compound, space group, functional, result
Y3CTe, Cmcm, r2SCAN meta-GGA, minimum Y–C interatomic distance 2.50 Å; minimum Y–Te interatomic distance 3.14 Å
Mg2Co3P, P63/mmc, r2SCAN meta-GGA, minimum Co–P interatomic distance 2.37 Å; minimum Mg–Co interatomic distance 2.74 Å
RbAgMoCl6, P312, r²SCAN+U+rVV10, minimum Mo–Cl interatomic distance 2.41 Å; minimum Ag–Cl interatomic distance 2.72 Å; minimum Rb–Cl interatomic distance 3.22 Å
Pd12In3Ge, P4/mmm, r2SCAN meta-GGA, minimum Pd–Ge interatomic distance 2.72 Å; smallest palladium–palladium separation d_min 2.72 Å; minimum Pd–In interatomic distance 2.81 Å